Computed values

orthorhombic Mg(ClO4)2·6H2O (Pmn2_1, No. 31); r2SCAN+D3; net magnetic moment μ: 0.00 μ_B/atom
SrCoO3 (P63/mmc), double counting: following, kelvin: 600; PBEsol+DMFT at 600 K; magnetic-ion contribution to the states at the poorer edge of that gap: 0.0 %
tetragonal La2PdPtBi2 (I-42d, No. 122); HSE06 with spin-orbit coupling; theoretical bandgap energy: 0.11 eV
monoclinic Tm3Co4Ni3B2 (C2/m, No. 12); DFT-PBE; theoretical density: 10.14 g cm⁻³; density of states at the Fermi energy: 0.66 per eV per atom
cubic NbBe2 (Fd-3m, No. 227); DFT-PBE; incompressibility: 156 GPa
tetragonal TmAgF4 (P4/nbm, No. 125); DFT-HSE06 (remark: 4f levels left out); theoretical smallest direct gap: 4.77 eV
monoclinic SbAsTe4 (P2_1, No. 4); r2SCAN+rVV10; theoretical density: 6.08 g cm⁻³; signed distance to the hull of all other phases (positive above): 47 meV/atom; atomisation energy per atom: 2.65 eV/atom; density of states at the Fermi energy: 0.10 per eV per atom
hexagonal KSi2 (P6_3/mmc, No. 194); DFT-r2SCAN; net magnetic moment μ: 0.00 μ_B/atom
hexagonal Ra2LuNbO6 (P6_3mc, No. 186); DFT-r2SCAN; formation energy from the elements: -3.25 eV/atom
hexagonal Lu3Ni2AgAl3 (P-62m, No. 189), no spin; DFT-r2SCAN; incompressibility: 102 GPa
monoclinic Co2H3 (C2/m, No. 12); DFT-r2SCAN; atomic volume: 6.1 Å³ per atom
rhombohedral LiHgO (R-3m, No. 166); DFT-r2SCAN; formation energy from the elements: -1.16 eV/atom